First-principles data

We ran DD-PBE0 on HSE06 geometries on an O interstitial (O(i)) in beta-silicon nitride (charge +1, spin 1/2, about C1 symmetry, nucleus: Si with 4 N at 1.69 to 1.80 Å, 1.8 Å from the atom with the most spin, the higher in isotropic coupling's size of 2 such) and found that its Voronoi spin population of the atom is -0.005 electrons.
We ran DD-PBE0 on HSE06 geometries on the O–vacancy complex (OC–VSi) in 3C-silicon carbide (F-43m, No. 216) (3C polytype, charge -1, spin 1/2, about Cs symmetry, nucleus: Si with 4 C at 1.83 to 1.91 Å, 1.83 Å from the atom with the most spin) and found that its Voronoi spin population of the atom is 0.007 electrons.
When an Y-for-Hf substitution (YHf) in monoclinic hafnium oxide (P21/c, No. 14) (charge 0, spin 1/2, about C1 symmetry, nucleus: Hf with 7 O at 2.04 to 2.22 Å, 2.14 Å from the atom with the most spin, mean of 2 alike) is calculated with DFT-HSE06 (remark: a lower, rearranged state exists), the Voronoi spin population of the atom is -0.014 electrons, the l = 0 projected spin population in the atom's PAW sphere is -0.001 electrons, the p-orbital spin population in the atom's PAW sphere is -0.001 electrons and the d-orbital spin population in the atom's PAW sphere is -0.014 electrons.
When the Au–B complex (AuSi–BSi) in silicon (charge 0, spin 1, about C1 symmetry, nucleus: Au with 1 B at 2.27 Å and 3 Si at 2.47 to 2.49 Å, part of the defect, 2.27 Å from the atom with the most spin) is calculated with DD-PBE0 on HSE06 geometries (remark: the ground state is unsure), the Voronoi spin population of the atom is 0.294 electrons.